Computed values

| Crystal | System | Method | Remark | Initial-state O 1s core-level binding energy shift relative to the O average in the defect-free film [eV] | Defect-induced initial-state shift in the O 1s binding energy of the same atom [eV] |
|---|---|---|---|---|---|
| amorphous InGaZnO4 | O atom (bonded to 1 In, 1 Ga and 1 Zn; 3.09 Å from the defect) at an O vacancy holding one H (charge +1; as H on metal; the missing O was bonded to 2 In and 2 Zn; nearest metals Zn at 1.9 Å, In at 2.0 Å, In at 2.4 Å, Zn at 2.5 Å and Zn at 3.8 Å) | r2SCAN | not checked against measurements; a learned potential made the glass; without the cell's charged background, about 0.2 eV higher per unit of positive charge; with the core hole its sign may differ | -0.14 | 0.19 |